Computed values

compound, space group, case, method, calculated E_g [eV]
(11-20) RbS4TlY2 surface, P-6m2, 6.0 Å slab, r²SCAN, 2.2
TaNbC2, I41/amd, "(101) surface, 8.0 Å film", optB88-vdW, 0.0
(110) MnNb5 surface, P4/mmm, 9.0 Å slab, HSE06, 0.0
(100) PtTa5 surface, C2/m, 4.8 Å slab, HSE06, 0.0